compound, symmetry, theory, remark, ΔH_mix relative to CuNb2Sb3 (P-4m2) and CuTa2Sb3 (P-4m2) [meV atom⁻¹]
NbTaCuSb3, I212121, HSE06, doubtful: it includes the strain energy of another functional's geometry, -1.578